First-principles data

monoclinic KLaSe$_{4}$Si (P2$_{1}$, No. 4) / HSE06 / theoretical maximum bandgap in the neighbourhood of the Fermi energy: 3.144 eV / theoretical energy gap between occupied and unoccupied states: 3.144 eV